DFT results

compound; theory; remark; exchange rate per path with a surface atom at 25 °C [s⁻¹]; exchange rate per path with a surface atom at 100 °C [s⁻¹]; exchange rate per path with a surface atom at 250 °C [s⁻¹]; exchange rate per path with a surface atom at 400 °C [s⁻¹]
a single Cu adatom on Al(111) with Cu in a quarter of its top layer; transition-state theory on PBEsol with r²SCAN+rVV10's prefactor; "not checked against measurements; the adatom is partly embedded, or the surface buckles under it; the added element's arrangement is assumed; the prefactor is assumed, and may be tenfold off"; 2.3e+07; 2.6e+08; 4.3e+09; 2e+10
lone Au atom adsorbed on Cu(110) with both in-plane lattice constants expanded by 1.5%; transition-state theory on r²SCAN+rVV10; "not checked against measurements; the prefactor is assumed, and may be tenfold off"; 300000; 6.7e+06; 2.3e+08; 1.6e+09
yttrium adatom on iron (100); transition-state theory on RPBE; "the same calculation in r2SCAN+rVV10 missed its lab check on barriers; the prefactor is assumed, and may be tenfold off"; 230; 23000; 4.4e+06; 8.1e+07
germanium adatom on rhodium (100); transition-state theory on RPBE with r²SCAN+rVV10's prefactor; "the same calculation in r2SCAN+rVV10 missed its lab check on barriers; the prefactor is assumed, and may be tenfold off"; 2.8e-07; 0.0020; 51; 14000